DFT results

In at the fcc Cu Σ19(331)[1-10] symmetric tilt grain boundary, solute in place of a boundary-plane Cu atom, 1 per 1.11 nm² by r²SCAN (remark: this method missed its lab check) → segregation energy from a substitutional site in bulk Cu (negative if bound) -0.47 eV